Q: What does MS2 give for trigonal Si$_{6}$Ge$_{5}$Sn (P3m1)?
A: The conduction-band effective mass is 0.28 m₀.

Task: estimate the r2SCAN+rVV10 result for orthorhombic tin diselenide (Ibam).
Answer: conduction-band effective mass 0.49 m₀
Experimentally, SnSe2 (trigonal, P-3m1) has an electron mass of 0.4 m_e.

Q: What does DFT (PBEsol) give for germanium disulfide-II (biaxial ε$_{∥}$ = -1.5%, (110) plane)?
A: The conduction-band effective mass is 0.79 m₀.

Q: What does DFT (PBE) give for ScAsSe2Te (R3m) (remark: doubtful: the gap is so narrow that the bands may be inverted)?
A: The conduction-band effective mass is 0.57 m₀.

Task: estimate the DFT (PBEsol) result for a sheet of WMoO6 (+1% uniaxial strain in its plane, at right angles to a shortest lattice vector).
Answer: conduction-band effective mass 0.60 m₀

Task: estimate the r2SCAN meta-GGA result for monoclinic GaIn$_{3}$Y$_{2}$N$_{6}$ (Cm).
Answer: conduction-band effective mass 0.24 m₀

Task: estimate the r2SCAN meta-GGA result for orthorhombic SnSi$_{2}$O$_{6}$ (C222).
Answer: conduction-band effective mass 0.63 m₀

Q: What does GFN1-xTB (tight binding) give for Si5GeN8 (Pm)?
A: The conduction-band effective mass is 0.88 m₀.

Task: estimate the DFT (PBEsol) result for Pb3Ge3WO12 (R3) (-2% biaxial strain in the (0001) plane) (remark: doubtful).
Answer: conduction-band effective mass 2.37 m₀

Q: What does DFT (PBEsol) give for rhombohedral ordered ZnS$_{0.5}$Se$_{0.5}$ (R3m) (1 GPa)?
A: The conduction-band effective mass is 0.13 m₀.

Task: estimate the MS2 result for Ga4AlN5 (I-4m2) (+1.5% biaxial strain in the (100) plane).
Answer: conduction-band effective mass 0.16 m₀

Task: estimate the rVV10 result for orthorhombic Al$_{2}$KRbH$_{8}$ (Cmmm).
Answer: conduction-band effective mass 0.42 m₀